First-principles data

Co(CO)4 adsorbed on I-precovered (5.4 nm⁻²) Si-terminated CoSi2(111), slab cell with a surface area of 1.12 nm² | rev-vdW-DF2 | shortest bond from adsorbate Co to surface Si: 2.62 Å | shortest bond from adsorbate Co to surface Co: 2.77 Å | shortest bond from adsorbate C to surface Co: 1.82 Å | shortest bond from adsorbate C to surface Si: 2.19 Å | shortest bond from adsorbate O to surface Si: 1.82 Å | longest Co-C bond length within the adsorbate: 1.83 Å